Calculated properties

## CeGeOSe₂ (P2₁/m)
r2SCAN results
Ce 5d orbital occupancy per atom: 1.4
barycentre of the filled part of the Ce 5d band referenced to the Fermi energy: -4.11 eV
Ce 4f orbital occupancy per atom: 1.0
barycentre of the filled part of the Ce 4f band referenced to the Fermi energy: -1.37 eV
Ge 4s orbital occupancy per atom: 1.7
barycentre of the filled part of the Ge 4s band referenced to the Fermi energy: -7.24 eV